Calculated properties

1. monoclinic KSnF5 in C2/c, no. 15: DFT (r2SCAN) F 2p orbital occupancy per atom 5.6, centroid of the occupied F 2p PDOS (E_VBM = 0) -1.27 eV
2. RbCd4As2P in R-3m: r2SCAN+rVV10 Rb 4p orbital occupancy per atom 6.0, normalized first moment of the occupied Rb 4p projected density of states about EF -11.79 eV, Cd 4d orbital occupancy per atom 10, normalized first moment of the occupied Cd 4d projected density of states about EF -9.01 eV, As 4s orbital occupancy per atom 1.8, normalized first moment of the occupied As 4s projected density of states about EF -10.55 eV
3. triclinic V2Ni13 in P-1, no. 2: DFT (r2SCAN) V 3d orbital occupancy per atom 4.0, normalized first moment of the occupied V 3d projected density of states about EF -2.69 eV, Ni 3d orbital occupancy per atom 8.8, normalized first moment of the occupied Ni 3d projected density of states about EF -2.26 eV
4. tetragonal SrMnGe in P4/nmm, no. 129: r2SCAN+rVV10 Mn 3d orbital occupancy per atom 5.5, centroid of the occupied Mn 3d PDOS (E_VBM = 0) -3.46 eV, Ge 4s orbital occupancy per atom 1.6, centroid of the occupied Ge 4s PDOS (E_VBM = 0) -8.53 eV, Ge 4p orbital occupancy per atom 4.1, centroid of the occupied Ge 4p PDOS (E_VBM = 0) -2.23 eV